Simulation summary

r2SCAN meta-GGA predicts that ordered Hf0.5Zr0.5PdCuGa [P-4m2] has a permittivity at 633 nm (ε1) of 0.67 and a permittivity at 633 nm (ε2) of 18. r2SCAN+rVV10 gives C4H8CuN2O6 [P21/c] an electron mass (along b) of 6.2 m_e and an electron mass (along c) of 9.8 m_e. r2SCAN meta-GGA gives the zinc arsenide ZnAs4 [P21/c] a reflectance (450 nm) of 44 %, a reflectance (550 nm) of 45 %, a reflectance (633 nm) of 45 % and a reflectance (650 nm) of 44 %. r2SCAN meta-GGA gives intermetallic Ba4IrGa3 [Pmm2] a colour CIELAB (L*) of 75, a colour CIELAB (a*) of -1, a colour CIELAB (b*) of 2 and a colour CIELAB (C*) of 2. r2SCAN meta-GGA gives EuNi2Si2N [I4/mmm] an electrons per atom (filled shells, Eu 5d) of 1.6, a band centre from the Fermi level (filled shells, Eu 5d) of -3.63 eV, an electrons per atom (filled shells, Eu 4f) of 6.8, a band centre from the Fermi level (filled shells, Eu 4f) of -0.52 eV, an electrons per atom (filled shells, Ni 3d) of 8.9 and a band centre from the Fermi level (filled shells, Ni 3d) of -2.59 eV. r2SCAN meta-GGA predicts that intermetallic LaCoIrSn2 [P4/nmm] has a volume of 21 Å³ per atom. r2SCAN meta-GGA gives intermetallic PdPt5Cu6 [P2/m] a reflectance (450 nm) of 54 %, a reflectance (550 nm) of 61 %, a reflectance (633 nm) of 67 % and a reflectance (650 nm) of 68 %. r2SCAN meta-GGA predicts that the 121Sb Mössbauer resonance in arsenopyrite-type RuSbTe [P21/c] has an isomer shift against InSb (Sb) of -0.29 mm/s, a quadrupole coupling (Sb) of -13.36 mm/s, a field gradient Vzz (Sb) of 30.5 ×10²¹ V/m² and a field gradient's asymmetry (Sb) of 0.32. r2SCAN meta-GGA predicts that the 193Ir Mössbauer resonance in Mn2Co2RhIrAl2 [P-4m2] has an isomer shift against Ir metal (Ir) of 0.53 mm/s. r2SCAN meta-GGA gives intermetallic Ti6VZn5 [Cmmm] an electrons per atom (filled shells, Ti 3d) of 3.1, a band centre from the Fermi level (filled shells, Ti 3d) of -1.41 eV, an electrons per atom (filled shells, V 3d) of 4.0, a band centre from the Fermi level (filled shells, V 3d) of -1.55 eV, an electrons per atom (filled shells, Zn 3d) of 9.9 and a band centre from the Fermi level (filled shells, Zn 3d) of -7.23 eV. r2SCAN shifted to the HSE06 gap gives Cu4O(SeO3)3 [P-1] a refractive index at long wavelengths of 1.93, an electronic permittivity of 3.72, a refractive index at 589 nm of 2.00, a birefringence at long wavelengths of 0.075, a birefringence at 589 nm of 0.087 and a Abbe number of 15. r2SCAN+rVV10 predicts that the lanthanum ruthenium selenide La4RuSe3 [P2/c] has an electrons per atom (filled shells, La 5d) of 2.0, a band centre from the Fermi level (filled shells, La 5d) of -2.87 eV, an electrons per atom (filled shells, La 4f) of 0.2, a band centre from the Fermi level (filled shells, La 4f) of -2.30 eV, an electrons per atom (filled shells, Ru 4d) of 7.4 and a band centre from the Fermi level (filled shells, Ru 4d) of -2.05 eV. r2SCAN+U gives Rb7EuFe6O2(PO4)8 [P-1] a nearest neighbours (P–O) of 1.52 Å, a nearest neighbours (Fe–O) of 1.89 Å, a nearest neighbours (Eu–O) of 2.28 Å and a nearest neighbours (Rb–O) of 2.78 Å. r2SCAN meta-GGA gives the lithium magnesium iridium chloride LiMgIrCl6 [P-31c] a volume of 21 Å³ per atom. r2SCAN meta-GGA gives intermetallic Ga2Sn3 [R-3c] an electrons per atom (filled shells, Sn 5p) of 2.2 and a band centre from the Fermi level (filled shells, Sn 5p) of -3.32 eV. r2SCAN+rVV10 predicts that C13H22SSi2 [P-1] has an elastic constant (C45) of 0.6 GPa, an elastic constant (C46) of -0.6 GPa and an elastic constant (C56) of 0.7 GPa.